Simulation summary

r²SCAN predicts that Zn2AuAlS4 in C2, no. 5 has a magnetic moment per atom of 0.00 μ_B/atom.
HSEsol gives BaPb26Se27 in Fm-3m, no. 225 a theoretical bandgap energy of 0.73 eV.
r²SCAN gives Sc4AlN3 in P63/mmc, no. 194 a bulk modulus B0 of 147 GPa.
r²SCAN gives LuPaO4 in C2/m a heat of formation of -3.97 eV/atom.
GGA-PBEsol predicts that TbIrSi in Pnma, no. 62 has a density of 11.93 g/cm^3 and a D(EF) of 0.42 per eV per atom.
r2SCAN+rVV10 gives Rb4NaVWO4F8 in Cm, no. 8 an atomic volume of 15.3 Å³/atom.
r2SCAN+rVV10 predicts that Cu3NiTe4 in I-42m has an atomic volume of 24.0 Å³/atom.
r²SCAN gives Ba6Pd5 (10-14) in R-3, no. 148 a work function of 2.21 eV.
r2SCAN+rVV10 predicts that zinc orthosilicate phase II has a DOS effective mass of electrons mde of 0.35 m_e, a density of states effective mass of holes mdh of 14.90 m_e, a minimum interband spacing to the next-higher band over near-edge electron states of 3.82 eV, an effective electron mass mn* in the direction of lowest mass of 0.35 m_e, a m*e along the heaviest axis of 0.38 m_e and an abs(Ec↑ − Ec↓) of 0.00 eV.
r²SCAN gives SrIr3Ge3 in I4/mmm, no. 139 a bulk modulus B0 of 102 GPa.
r²SCAN predicts that Lu2Zr2O7 in P-1 (no spin) has an atomic volume of 14.7 Å³/atom.
r²SCAN predicts that Sr6Si2O9Te (111) in Fm-3m, no. 225 has a surface energy σ of 1.08 J/m².